Computed values

Calculations on an O atom (bonded to 2 In, 1 Ga and 1 Zn; 3.69 Å from the defect) at interstitial H (charge +1; as a hydroxyl; nearest metals In at 2.6 Å, In at 2.7 Å, Ga at 3.0 Å, Ga at 3.1 Å and Zn at 3.1 Å) in low-density a-InGaZnO₄ (ρ = 5.24 g/cm³) with r2SCAN (remark: not checked against measurements; a learned potential made the glass; without the cell's charged background, about 0.2 eV higher per unit of positive charge; with the core hole its sign may differ) yield an initial-state O 1s core-level binding energy shift relative to the O average in the defect-free film of 0.50 eV and an O 1s BE shift (initial state only, same atom, defective minus pristine) of 0.29 eV.

Calculations on an O atom (bonded to 1 In, 1 Ga and 2 Zn; 3.26 Å from the defect) at interstitial H (charge +1; as a hydroxyl; nearest metals Ga at 2.4 Å, In at 2.7 Å, Ga at 2.8 Å, In at 2.8 Å and In at 2.8 Å) in amorphous In-Ga-Zn oxide (In:Ga:Zn = 4:2:3) with r2SCAN (remark: not checked against measurements; a learned potential made the glass; without the cell's charged background, about 0.2 eV higher per unit of positive charge; with the core hole its sign may differ) yield an initial-state O 1s core-level binding energy shift relative to the O average in the defect-free film of 0.01 eV and an O 1s BE shift (initial state only, same atom, defective minus pristine) of 0.14 eV.

With r2SCAN, we obtain for an O atom (bonded to 2 In and 2 Zn; 3.24 Å from the defect) at an O vacancy holding one H (charge +1; as H on metal; the missing O was bonded to 1 In and 3 Zn; nearest metals In at 1.9 Å, Zn at 2.0 Å, Zn at 2.0 Å, Zn at 2.3 Å and Zn at 3.4 Å) in amorphous In-Zn oxide (In:Zn = 1:3) (remark: not checked against measurements; a learned potential made the glass; includes a lasting rearrangement of the glass; without the cell's charged background, about 0.2 eV higher per unit of positive charge; with the core hole its sign may differ) an initial-state O 1s core-level binding energy shift relative to the O average in the defect-free film of 0.10 eV and an O 1s BE shift (initial state only, same atom, defective minus pristine) of 0.04 eV.

With r2SCAN, we obtain for an O atom (bonded to 3 In and 1 Zn; 3.94 Å from the defect) at interstitial H (charge -1; as H on metal; nearest metals In at 1.8 Å, Zn at 1.9 Å, Zn at 1.9 Å, Zn at 2.3 Å and Ga at 3.2 Å) in amorphous In-Ga-Zn-O (In:Ga:Zn = 2:1:1) (remark: not checked against measurements; a learned potential made the glass; usually not the lowest form at this charge; without the cell's charged background, about 0.2 eV higher per unit of positive charge; with the core hole its sign may differ) an initial-state O 1s core-level binding energy shift relative to the O average in the defect-free film of 0.24 eV and an O 1s BE shift (initial state only, same atom, defective minus pristine) of 0.05 eV.

Calculations on an O atom (bonded to 3 In; 3.60 Å from the defect) at an O vacancy (charge +2; the missing O was bonded to 4 In; nearest metals In at 2.3 Å, In at 2.3 Å, In at 2.5 Å, In at 3.0 Å and In at 3.2 Å) in indium gallium oxide (amorphous, 3 In per 1 Ga) with r2SCAN (remark: not checked against measurements; a learned potential made the glass; includes a lasting rearrangement of the glass; without the cell's charged background, about 0.2 eV higher per unit of positive charge; with the core hole its sign may differ) yield an initial-state O 1s core-level binding energy shift relative to the O average in the defect-free film of 0.18 eV and an O 1s BE shift (initial state only, same atom, defective minus pristine) of 0.46 eV.

With r2SCAN, we obtain for an O atom (bonded to 3 In and 1 Ga; 2.87 Å from the defect) at interstitial H (charge +1; as a hydroxyl; nearest metals Ga at 2.4 Å, In at 2.6 Å, In at 2.6 Å, In at 2.9 Å and Ga at 3.2 Å) in amorphous In-Ga-Zn-O (In:Ga:Zn = 4:1:1) (remark: not checked against measurements; a learned potential made the glass; without the cell's charged background, about 0.2 eV higher per unit of positive charge; with the core hole its sign may differ) an initial-state O 1s core-level binding energy shift relative to the O average in the defect-free film of 0.27 eV and an O 1s BE shift (initial state only, same atom, defective minus pristine) of 0.31 eV.

Calculations on an O atom (of a hydroxyl; neighbours Ga at 1.93 Å (which has 5 O), In at 2.33 Å (4 O); H at 0.975 Å; 0.98 Å from the defect) at interstitial H (charge -1; as a hydroxyl; nearest metals Ga at 2.5 Å, Ga at 2.6 Å, Zn at 2.6 Å, In at 2.8 Å and Ga at 2.8 Å) in amorphous In-Ga-Zn oxide (In:Ga:Zn = 1:2:1) with r2SCAN (remark: not checked against measurements; a learned potential made the glass; it may ionize in a larger cell; metals trap two of the electrons, and in HSE06 such forms are almost never as stable as charge +1; without the cell's charged background, about 0.2 eV higher per unit of positive charge; with the core hole its sign may differ) yield an initial-state O 1s core-level binding energy shift relative to the O average in the defect-free film of -0.35 eV and an O 1s BE shift (initial state only, same atom, defective minus pristine) of -0.05 eV.

Calculations on an O atom (bonded to 2 Ga and 2 Zn; 2.81 Å from the defect) at interstitial H (charge -1; as H on metal; nearest metals Ga at 1.5 Å, Ga at 2.3 Å, Zn at 2.5 Å, Zn at 3.0 Å and Ga at 3.1 Å) in amorphous In-Ga-Zn-O (In:Ga:Zn = 1:1:4) with r2SCAN (remark: not checked against measurements; a learned potential made the glass; usually not the lowest form at this charge; without the cell's charged background, about 0.2 eV higher per unit of positive charge; with the core hole its sign may differ) yield an initial-state O 1s core-level binding energy shift relative to the O average in the defect-free film of 0.15 eV and an O 1s BE shift (initial state only, same atom, defective minus pristine) of -0.30 eV.

With r2SCAN, we obtain for an O atom (bonded to 4 In; 3.53 Å from the defect) at interstitial H (charge +1; as a hydroxyl; nearest metals In at 2.5 Å, In at 2.6 Å, In at 2.6 Å, In at 2.9 Å and In at 3.1 Å) in amorphous In-Ga-Zn-O (In:Ga:Zn = 10:1:1) (remark: not checked against measurements; a learned potential made the glass; without the cell's charged background, about 0.2 eV higher per unit of positive charge; with the core hole its sign may differ) an initial-state O 1s core-level binding energy shift relative to the O average in the defect-free film of 0.35 eV and an O 1s BE shift (initial state only, same atom, defective minus pristine) of -0.17 eV.

With r2SCAN, we obtain for an O atom (bonded to 4 In; 3.22 Å from the defect) at interstitial H (charge -1; as a hydroxyl; nearest metals Zn at 2.5 Å, In at 2.6 Å, In at 2.8 Å, In at 2.9 Å and In at 2.9 Å) in indium zinc oxide (amorphous, 5 In per 1 Zn) (remark: not checked against measurements; a learned potential made the glass; it may ionize in a larger cell; metals trap two of the electrons, and in HSE06 such forms are almost never as stable as charge +1; includes a lasting rearrangement of the glass; without the cell's charged background, about 0.2 eV higher per unit of positive charge; with the core hole its sign may differ) an initial-state O 1s core-level binding energy shift relative to the O average in the defect-free film of 0.72 eV and an O 1s BE shift (initial state only, same atom, defective minus pristine) of 0.30 eV.